DFT results

Crystal	Space group	Case	Theory	Remark	Result
monoclinic HfO2	P21/c	vanadium (V, which isn't a vacancy) on Hf's site, net spin 0 μB at charge +1 and 1 μB at charge 0	r2SCAN + one-dimensional multiphonon theory with HSE06 coupling	the host also self-traps holes; depends on where the coupling is taken; such values missed their lab check badly, and real capture can be far faster	σp(T = 300 K) for direct multiphonon capture of a hole at a defect of charge 0 4.2e-16 cm²
InGaZnO4	P2/m	Zn on Ga's site next to interstitial H, with its cations ordered, net spin 1 μB at charge +1 and 0 μB at charge 0	HISS + one-dimensional multiphonon theory with HSE06 coupling	from an extrapolated curve; near or past the s-wave limit, so it only shows fast capture; such values missed their lab check badly, and real capture can be far faster	σp(T = 300 K) for direct multiphonon capture of a hole at a defect of charge 0 1.1e-14 cm²
alpha-quartz SiO2	P3221	interstitial C, net spin 0 μB at charge 0 and 1 μB at charge -1	r2SCAN + one-dimensional multiphonon theory with HSE06 coupling	one vibration describes it poorly; other routes probably dominate; such values missed their lab check badly, and real capture can be far faster	σp(T = 300 K) for direct multiphonon capture of a hole at a defect of charge -1 1.4e-23 cm²
wurtzite gallium mononitride	P63mc	F-vacancy pair (F_N–Va_Ga), net spin moment: 1 μB for charge 0, 0 μB for charge -1	HSE06 + one-dimensional multiphonon theory	other routes probably dominate; depends on where the coupling is taken; such values missed their lab check badly, and real capture can be far faster	direct multiphonon electron capture cross-section at 300 K, charge state 0 3.1e-23 cm²; direct multiphonon electron capture cross-section at 150 K, charge state 0 8.9e-24 cm²; direct multiphonon electron capture cross-section at 450 K, charge state 0 1.2e-22 cm²; direct multiphonon rate coefficient for electron capture at T = 300 K into the defect with initial charge q = 0 8e-16 cm³/s; Eσ for electron capture near 300 K, initial charge state q = 0 0.07 eV
diamond cubic elemental silicon	-	Sn-Si pair (Sn_Si–Si_i), net spin moment: 0 μB for charge +2, 1 μB for charge +1	DD-r2SCAN + one-dimensional multiphonon theory with HSE06 coupling	one charge is never the lowest (negative U); the carrier changes its orbital on the way; such values missed their lab check badly, and real capture can be far faster	σp(T = 300 K) for direct multiphonon capture of a hole at a defect of charge +1 2.3e-18 cm²
α-Al2O3	R-3c	interstitial H, net spin 1 μB at charge 0 and 0 μB at charge -1	DD-r2SCAN + one-dimensional multiphonon theory with HSE06 coupling	one charge is never the lowest (negative U); such values missed their lab check badly, and real capture can be far faster	direct multiphonon electron capture cross-section at 300 K, charge state 0 2.8e-16 cm²
4H-carborundum	P63mc	Pd at the Si position, at the h site of Si, total magnetic moment 3 μ_B for q = -1 and 2 μ_B for q = -2	r2SCAN + one-dimensional multiphonon theory with HSE06 coupling	from an extrapolated curve; such values missed their lab check badly, and real capture can be far faster	direct multiphonon electron capture cross-section at 300 K, charge state -1 2.7e-17 cm²
beta-trisilicon tetranitride	-	N self-interstitial, total magnetization (μB): 0 for q = -1, 1 for q = -2, metastable minimum for q = -1	r2SCAN + one-dimensional multiphonon theory with HSE06 coupling	one charge is never the lowest (negative U); such values missed their lab check badly, and real capture can be far faster	direct multiphonon electron capture cross-section at 300 K, charge state -1 2.6e-20 cm²